DFT results

* double perovskite Sr2AlTaO6 (space group #225), strontium-site barium (Ba_Sr), 1 in 8: r2SCAN+rVV10 substitutional energy 0.4 eV
* La2PtAuZn4 (space group Amm2), Cu substituting for Pt, 1 in 4: r2SCAN+rVV10 substitutional energy 1.8 eV